[rev-vdW-DF2 on r2SCAN+rVV10 geometries] a-La2Si2O7, reaction Si-O + HBr → Si-Br + H-O of one molecule with one Si-O bond, one representative site, d(Si–O) = 1.66 Å, ∠Si–O–Si = 118°, attacked Si bound to 4 O, leaving O to 2 Si (remark: not checked against measurements; a learned potential made the glass; other bonds change too; the search is unsure in glasses with a metal): ΔE(free molecule + empty glass → pre-reaction complex) = 2.02 eV
[PBEsol on HSE06 geometries] wurtzite GaN [P63mc], Ca on Ga's site next to Mn on Ga's site, charge +1, spin 1, about Cs symmetry, nucleus: Ga with 4 N at 1.88 to 2.08 Å, 3.31 Å from the atom with the most spin, mean of 2 alike (remark: the isotropic part lacks core polarization): gallium-69 contact hyperfine constant = 24.0 MHz, ⁶⁹Ga anisotropic hyperfine parameter b (A∥ = a + 2b) = 1.73 MHz